When ScPt12Sn3 [P4/mmm] is calculated with DFT-LDA, the average DOS within approximately ±0.4 eV of the Fermi level is 0.438 states/eV per atom.

When Pb(Bi) in BiYZr [I4/mmm, No. 139] (site fraction 1/10) is calculated with DFT-LDA (remark: doubtful: it includes the strain energy of another functional's geometry), the ΔE_sub is 0.45 eV.

When Al₆Co₂Cu₂Hf₆PdRh [P6̄, No. 174] is calculated with DFT (PBEsol), the formation energy per atom is -0.62 eV/atom.

When ScTeY [P4/nmm, No. 129] is calculated with HSE06 hybrid DFT, the average DOS within approximately ±0.2 eV of the Fermi level is 0.724 states/eV per atom.